DFT results

At the LAK level, TiTaSi₂ (Pmn2₁, orthorhombic) shows an electronic density of states near the Fermi level (within about 0.2 eV) of 0.463 states/eV per atom.
At the v2-sregTM level, Ni₂B (I4/mcm, tetragonal) (+1% biaxial strain parallel to (001)) shows an electronic density of states near the Fermi level (within about 0.2 eV) of 0.639 states/eV per atom.
According to LDA, PdMo (Pmma, orthorhombic) has an electronic density of states near the Fermi level (within about 0.2 eV) of 0.802 states/eV per atom and an average v_F of 3.702 10⁵ m/s.
At the PBEsol level, Cu4ZnAl (C2/m) (+1.5% biaxial strain in the (100) plane) shows an electronic density of states near the Fermi level (within about 0.2 eV) of 0.274 states/eV per atom, an E_strained − E_unstrained of 3.721 meV per atom and a mean in-plane stress (negative in compression) of 3.240 GPa.
At the TASK level, AuNi₂Y₃ (P4/mmm, tetragonal) (in the unit cell of Y₃Ni₂Cu) shows an electronic density of states near the Fermi level (within about 0.2 eV) of 0.630 states/eV per atom.
At the PBEsol+D3 level, CuCaP (P6₃/mmc, hexagonal) shows an electronic density of states near the Fermi level (within about 0.2 eV) of 0.150 states/eV per atom.
According to r2SCAN, ZnAgNi₂ (P4/mmm, tetragonal) (under 6 GPa) has an electronic density of states near the Fermi level (within about 0.2 eV) of 0.366 states/eV per atom and an average v_F of 5.255 10⁵ m/s.
At the WC level, Zn₂AuCaSi (I4mm, tetragonal) shows an electronic density of states near the Fermi level (within about 0.2 eV) of 0.316 states/eV per atom.
At the HSE06 level, Y₄AsS₃ (I4/mmm, tetragonal) shows an electronic density of states near the Fermi level (within about 0.2 eV) of 0.337 states/eV per atom.
At the HSE06 level, TiCoAgCu (P4mm) (at 8 GPa) shows an electronic density of states near the Fermi level (within about 0.2 eV) of 0.710 states/eV per atom and an average v_F of 2.680 10⁵ m/s.
According to r2SCAN+SOC, GaPd (Pm3̄m, cubic) has an electronic density of states near the Fermi level (within about 0.2 eV) of 0.333 states/eV per atom.
According to MN12-SX, ordered ZrCuGe₀.₅Si₀.₅As (P4̄m2, tetragonal) has an electronic density of states near the Fermi level (within about 0.2 eV) of 0.091 states/eV per atom.
According to PBEsol, SnCuSb₂ (Cmmm, orthorhombic) has an electronic density of states near the Fermi level (within about 0.2 eV) of 0.492 states/eV per atom.
At the vdW-DF3-opt1 level, CuPdRhTi (Pmmm, orthorhombic) (in the unit cell of ZrRhPdCu) shows an electronic density of states near the Fermi level (within about 0.2 eV) of 0.341 states/eV per atom and an average v_F of 2.821 10⁵ m/s.
According to HSE06, Co₂CaSi₂ (I4/mmm, tetragonal) (+2.4% equibiaxial strain in (001), other strain components zero) has an electronic density of states near the Fermi level (within about 0.2 eV) of 0.223 states/eV per atom, an E_strained − E_unstrained of 16.86 meV per atom and a mean in-plane stress (negative in compression) of 7.277 GPa.
According to AM05, AuIr₃ (R3̄m, rhombohedral) (-1% biaxial strain parallel to (0001)) has an electronic density of states near the Fermi level (within about 0.2 eV) of 0.922 states/eV per atom and an average v_F of 5.174 10⁵ m/s.